{"compound": "ZnGaAlSe4", "space_group": "I-4, tetragonal", "method": "DFT (r2SCAN)", "u_rms of Se along c at 298 K [angstrom]": 0.098, "square root of the mean-square displacement (MSD) of Se along an axis normal to c at 298 K [angstrom]": 0.098}
{"compound": "La4FeOS6", "space_group": "Cm, monoclinic", "method": "DFT (r2SCAN)", "root mean square displacement (RMSD) of O along the crystallographic a axis at 298 K [angstrom]": 0.092, "root-mean-square displacement of oxygen atoms along b at 298 K [angstrom]": 0.092, "u_rms of O along c at 298 K [angstrom]": 0.096, "root mean square displacement (RMSD) of S along the crystallographic a axis at 298 K [angstrom]": 0.108, "root-mean-square displacement of sulfur atoms along b at 298 K [angstrom]": 0.106, "u_rms of S along c at 298 K [angstrom]": 0.112}
{"compound": "Hg6Si2O7", "space_group": "C2/m", "method": "DFT (r2SCAN)", "root mean square displacement (RMSD) of Hg along the crystallographic a axis at 298 K [angstrom]": 0.088, "root-mean-square displacement of mercury atoms along b at 298 K [angstrom]": 0.149, "u_rms of Hg along c at 298 K [angstrom]": 0.137, "root mean square displacement (RMSD) of Si along the crystallographic a axis at 298 K [angstrom]": 0.068, "root-mean-square displacement of silicon atoms along b at 298 K [angstrom]": 0.108, "u_rms of Si along c at 298 K [angstrom]": 0.103}
{"compound": "black dioptase (CuSiO3)", "method": "DFT (r2SCAN)", "u_rms of Cu along c at 298 K [angstrom]": 0.077, "square root of the mean-square displacement (MSD) of Cu along an axis normal to c at 298 K [angstrom]": 0.085, "u_rms of Si along c at 298 K [angstrom]": 0.074, "square root of the mean-square displacement (MSD) of Si along an axis normal to c at 298 K [angstrom]": 0.073, "u_rms of O along c at 298 K [angstrom]": 0.090, "square root of the mean-square displacement (MSD) of O along an axis normal to c at 298 K [angstrom]": 0.096}
{"compound": "BaTi3(BO3)4", "space_group": "C2, monoclinic", "method": "r2SCAN+U", "root mean square displacement (RMSD) of Ba along the crystallographic a axis at 298 K [angstrom]": 0.087, "root-mean-square displacement of barium atoms along b at 298 K [angstrom]": 0.081, "u_rms of Ba along c at 298 K [angstrom]": 0.087, "root mean square displacement (RMSD) of Ti along the crystallographic a axis at 298 K [angstrom]": 0.068, "root-mean-square displacement of titanium atoms along b at 298 K [angstrom]": 0.065, "u_rms of Ti along c at 298 K [angstrom]": 0.068}
{"compound": "LiYb2Cl5", "space_group": "C2/c, monoclinic", "method": "DFT (r2SCAN)", "root mean square displacement (RMSD) of Li along the crystallographic a axis at 298 K [angstrom]": 0.177, "root-mean-square displacement of lithium atoms along b at 298 K [angstrom]": 0.160, "u_rms of Li along c at 298 K [angstrom]": 0.177, "root mean square displacement (RMSD) of Yb along the crystallographic a axis at 298 K [angstrom]": 0.135, "root-mean-square displacement of ytterbium atoms along b at 298 K [angstrom]": 0.124, "u_rms of Yb along c at 298 K [angstrom]": 0.106}
{"compound": "EuFe2P2", "space_group": "I4/mmm, tetragonal", "method": "DFT (r2SCAN)", "u_rms of Eu along c at 298 K [angstrom]": 0.093, "square root of the mean-square displacement (MSD) of Eu along an axis normal to c at 298 K [angstrom]": 0.087, "u_rms of Fe along c at 298 K [angstrom]": 0.091, "square root of the mean-square displacement (MSD) of Fe along an axis normal to c at 298 K [angstrom]": 0.071, "u_rms of P along c at 298 K [angstrom]": 0.091, "square root of the mean-square displacement (MSD) of P along an axis normal to c at 298 K [angstrom]": 0.078}
{"compound": "Sr2CuO2I2", "space_group": "I4/mmm", "method": "r2SCAN+rVV10", "u_rms of I along c at 298 K [angstrom]": 0.118, "square root of the mean-square displacement (MSD) of I along an axis normal to c at 298 K [angstrom]": 0.103}
{"compound": "La2Ta3O8S2", "space_group": "Pnnm, orthorhombic", "method": "DFT (r2SCAN)", "root mean square displacement (RMSD) of La along the crystallographic a axis at 298 K [angstrom]": 0.078, "root-mean-square displacement of lanthanum atoms along b at 298 K [angstrom]": 0.074, "u_rms of La along c at 298 K [angstrom]": 0.063, "root mean square displacement (RMSD) of Ta along the crystallographic a axis at 298 K [angstrom]": 0.056, "root-mean-square displacement of tantalum atoms along b at 298 K [angstrom]": 0.065, "u_rms of Ta along c at 298 K [angstrom]": 0.059}
{"compound": "Ba7Fe(BO3)6", "space_group": "R-3", "method": "r2SCAN+U", "u_rms of Ba along c at 298 K [angstrom]": 0.101, "square root of the mean-square displacement (MSD) of Ba along an axis normal to c at 298 K [angstrom]": 0.104, "u_rms of Fe along c at 298 K [angstrom]": 0.080, "square root of the mean-square displacement (MSD) of Fe along an axis normal to c at 298 K [angstrom]": 0.084, "u_rms of B along c at 298 K [angstrom]": 0.088, "square root of the mean-square displacement (MSD) of B along an axis normal to c at 298 K [angstrom]": 0.094}
{"compound": "MnTiO4", "space_group": "P21/c, monoclinic", "method": "r2SCAN+U", "root mean square displacement (RMSD) of O along the crystallographic a axis at 298 K [angstrom]": 0.067, "root-mean-square displacement of oxygen atoms along b at 298 K [angstrom]": 0.070, "u_rms of O along c at 298 K [angstrom]": 0.068}
{"compound": "gamma-SeO2", "space_group": "Pmc21", "method": "r2SCAN+rVV10", "root mean square displacement (RMSD) of Se along the crystallographic a axis at 298 K [angstrom]": 0.106, "root-mean-square displacement of selenium atoms along b at 298 K [angstrom]": 0.110, "u_rms of Se along c at 298 K [angstrom]": 0.109, "root mean square displacement (RMSD) of O along the crystallographic a axis at 298 K [angstrom]": 0.129, "root-mean-square displacement of oxygen atoms along b at 298 K [angstrom]": 0.137, "u_rms of O along c at 298 K [angstrom]": 0.135}
{"compound": "Fe-langasite Sr3Fe3NbSi2O14", "method": "r2SCAN+U", "u_rms of Sr along c at 298 K [angstrom]": 0.091, "square root of the mean-square displacement (MSD) of Sr along an axis normal to c at 298 K [angstrom]": 0.098, "u_rms of Fe along c at 298 K [angstrom]": 0.083, "square root of the mean-square displacement (MSD) of Fe along an axis normal to c at 298 K [angstrom]": 0.089, "u_rms of Nb along c at 298 K [angstrom]": 0.071, "square root of the mean-square displacement (MSD) of Nb along an axis normal to c at 298 K [angstrom]": 0.092}
{"compound": "Ag2MgP2S6", "space_group": "C2/c, monoclinic", "method": "r2SCAN+rVV10", "root mean square displacement (RMSD) of P along the crystallographic a axis at 298 K [angstrom]": 0.087, "root-mean-square displacement of phosphorus atoms along b at 298 K [angstrom]": 0.088, "u_rms of P along c at 298 K [angstrom]": 0.112, "root mean square displacement (RMSD) of S along the crystallographic a axis at 298 K [angstrom]": 0.101, "root-mean-square displacement of sulfur atoms along b at 298 K [angstrom]": 0.101, "u_rms of S along c at 298 K [angstrom]": 0.128}
{"compound": "NdTaO4", "space_group": "C2/c, monoclinic", "method": "DFT (r2SCAN)", "root mean square displacement (RMSD) of Nd along the crystallographic a axis at 298 K [angstrom]": 0.065, "root-mean-square displacement of neodymium atoms along b at 298 K [angstrom]": 0.063, "u_rms of Nd along c at 298 K [angstrom]": 0.068, "root mean square displacement (RMSD) of Ta along the crystallographic a axis at 298 K [angstrom]": 0.061, "root-mean-square displacement of tantalum atoms along b at 298 K [angstrom]": 0.065, "u_rms of Ta along c at 298 K [angstrom]": 0.056}
{"compound": "L10 MnPd", "space_group": "P4/mmm", "method": "DFT (r2SCAN)", "u_rms of Mn along c at 298 K [angstrom]": 0.070, "square root of the mean-square displacement (MSD) of Mn along an axis normal to c at 298 K [angstrom]": 0.074, "u_rms of Pd along c at 298 K [angstrom]": 0.073, "square root of the mean-square displacement (MSD) of Pd along an axis normal to c at 298 K [angstrom]": 0.068}
{"compound": "YBiO4", "space_group": "C2/c", "method": "DFT (r2SCAN)", "root mean square displacement (RMSD) of Y along the crystallographic a axis at 298 K [angstrom]": 0.066, "root-mean-square displacement of yttrium atoms along b at 298 K [angstrom]": 0.067, "u_rms of Y along c at 298 K [angstrom]": 0.070, "root mean square displacement (RMSD) of Bi along the crystallographic a axis at 298 K [angstrom]": 0.061, "root-mean-square displacement of bismuth atoms along b at 298 K [angstrom]": 0.068, "u_rms of Bi along c at 298 K [angstrom]": 0.057}
{"compound": "C3H6LiO7P", "space_group": "P-1, triclinic", "method": "r2SCAN+rVV10", "root mean square displacement (RMSD) of Li along the crystallographic a axis at 298 K [angstrom]": 0.139, "root-mean-square displacement of lithium atoms along b at 298 K [angstrom]": 0.123, "u_rms of Li along c at 298 K [angstrom]": 0.161, "root mean square displacement (RMSD) of H along the crystallographic a axis at 298 K [angstrom]": 0.196, "root-mean-square displacement of hydrogen atoms along b at 298 K [angstrom]": 0.184, "u_rms of H along c at 298 K [angstrom]": 0.210}
{"compound": "TbCuS2", "space_group": "P21/c, monoclinic", "method": "DFT (r2SCAN)", "root mean square displacement (RMSD) of S along the crystallographic a axis at 298 K [angstrom]": 0.085, "root-mean-square displacement of sulfur atoms along b at 298 K [angstrom]": 0.080, "u_rms of S along c at 298 K [angstrom]": 0.083}
{"compound": "MgHfO3", "space_group": "R3c, rhombohedral", "method": "DFT (r2SCAN)", "u_rms of Mg along c at 298 K [angstrom]": 0.077, "square root of the mean-square displacement (MSD) of Mg along an axis normal to c at 298 K [angstrom]": 0.070, "u_rms of Hf along c at 298 K [angstrom]": 0.057, "square root of the mean-square displacement (MSD) of Hf along an axis normal to c at 298 K [angstrom]": 0.055, "u_rms of O along c at 298 K [angstrom]": 0.074, "square root of the mean-square displacement (MSD) of O along an axis normal to c at 298 K [angstrom]": 0.069}
{"compound": "AgHg2InTe4", "space_group": "I-42m, tetragonal", "method": "r2SCAN+rVV10", "u_rms of Te along c at 298 K [angstrom]": 0.145, "square root of the mean-square displacement (MSD) of Te along an axis normal to c at 298 K [angstrom]": 0.144}
{"compound": "Nb2Co2InSb", "space_group": "I-42d, tetragonal", "method": "DFT (r2SCAN)", "u_rms of Nb along c at 298 K [angstrom]": 0.061, "square root of the mean-square displacement (MSD) of Nb along an axis normal to c at 298 K [angstrom]": 0.061, "u_rms of Co along c at 298 K [angstrom]": 0.063, "square root of the mean-square displacement (MSD) of Co along an axis normal to c at 298 K [angstrom]": 0.062, "u_rms of In along c at 298 K [angstrom]": 0.065, "square root of the mean-square displacement (MSD) of In along an axis normal to c at 298 K [angstrom]": 0.066}
{"compound": "InSiTe", "space_group": "R-3m", "method": "r2SCAN+rVV10", "u_rms of In along c at 298 K [angstrom]": 0.126, "square root of the mean-square displacement (MSD) of In along an axis normal to c at 298 K [angstrom]": 0.129, "u_rms of Si along c at 298 K [angstrom]": 0.118, "square root of the mean-square displacement (MSD) of Si along an axis normal to c at 298 K [angstrom]": 0.105, "u_rms of Te along c at 298 K [angstrom]": 0.140, "square root of the mean-square displacement (MSD) of Te along an axis normal to c at 298 K [angstrom]": 0.119}
{"compound": "ZnCrP2O7", "space_group": "P-1", "method": "r2SCAN+U", "root mean square displacement (RMSD) of Zn along the crystallographic a axis at 298 K [angstrom]": 0.082, "root-mean-square displacement of zinc atoms along b at 298 K [angstrom]": 0.079, "u_rms of Zn along c at 298 K [angstrom]": 0.101, "root mean square displacement (RMSD) of Cr along the crystallographic a axis at 298 K [angstrom]": 0.083, "root-mean-square displacement of chromium atoms along b at 298 K [angstrom]": 0.068, "u_rms of Cr along c at 298 K [angstrom]": 0.108}
{"compound": "RbCa(CO3)F", "space_group": "P-62m", "method": "DFT (r2SCAN)", "u_rms of O along c at 298 K [angstrom]": 0.210, "square root of the mean-square displacement (MSD) of O along an axis normal to c at 298 K [angstrom]": 0.109, "u_rms of F along c at 298 K [angstrom]": 0.090, "square root of the mean-square displacement (MSD) of F along an axis normal to c at 298 K [angstrom]": 0.214}
{"compound": "Ba2SrUO6", "space_group": "P21/c, monoclinic", "method": "DFT (r2SCAN)", "root mean square displacement (RMSD) of Ba along the crystallographic a axis at 298 K [angstrom]": 0.095, "root-mean-square displacement of barium atoms along b at 298 K [angstrom]": 0.099, "u_rms of Ba along c at 298 K [angstrom]": 0.097, "root mean square displacement (RMSD) of Sr along the crystallographic a axis at 298 K [angstrom]": 0.080, "root-mean-square displacement of strontium atoms along b at 298 K [angstrom]": 0.079, "u_rms of Sr along c at 298 K [angstrom]": 0.083}
{"compound": "Hf3Cu4Ge2", "space_group": "P-62m, hexagonal", "method": "DFT (r2SCAN)", "u_rms of Hf along c at 298 K [angstrom]": 0.066, "square root of the mean-square displacement (MSD) of Hf along an axis normal to c at 298 K [angstrom]": 0.068, "u_rms of Cu along c at 298 K [angstrom]": 0.083, "square root of the mean-square displacement (MSD) of Cu along an axis normal to c at 298 K [angstrom]": 0.076, "u_rms of Ge along c at 298 K [angstrom]": 0.061, "square root of the mean-square displacement (MSD) of Ge along an axis normal to c at 298 K [angstrom]": 0.067}
{"compound": "phosgenite (Pb2(CO3)Cl2)", "method": "DFT (r2SCAN)", "u_rms of Cl along c at 298 K [angstrom]": 0.166, "square root of the mean-square displacement (MSD) of Cl along an axis normal to c at 298 K [angstrom]": 0.144}
{"compound": "ordered Ga0.25Al0.75N", "space_group": "Cm, monoclinic", "method": "DFT (r2SCAN)", "root mean square displacement (RMSD) of N along the crystallographic a axis at 298 K [angstrom]": 0.059, "root-mean-square displacement of nitrogen atoms along b at 298 K [angstrom]": 0.059, "u_rms of N along c at 298 K [angstrom]": 0.059}
{"compound": "BiTiSbO6", "space_group": "P-31c, trigonal", "method": "DFT (r2SCAN)", "u_rms of O along c at 298 K [angstrom]": 0.089, "square root of the mean-square displacement (MSD) of O along an axis normal to c at 298 K [angstrom]": 0.083}
{"compound": "Zr2Cu2In", "space_group": "P42/mnm, tetragonal", "method": "DFT (r2SCAN)", "u_rms of Zr along c at 298 K [angstrom]": 0.073, "square root of the mean-square displacement (MSD) of Zr along an axis normal to c at 298 K [angstrom]": 0.073, "u_rms of Cu along c at 298 K [angstrom]": 0.084, "square root of the mean-square displacement (MSD) of Cu along an axis normal to c at 298 K [angstrom]": 0.077, "u_rms of In along c at 298 K [angstrom]": 0.090, "square root of the mean-square displacement (MSD) of In along an axis normal to c at 298 K [angstrom]": 0.075}
{"compound": "Y2ZrO5", "space_group": "Pnma", "method": "DFT (r2SCAN)", "root mean square displacement (RMSD) of O along the crystallographic a axis at 298 K [angstrom]": 0.071, "root-mean-square displacement of oxygen atoms along b at 298 K [angstrom]": 0.069, "u_rms of O along c at 298 K [angstrom]": 0.071}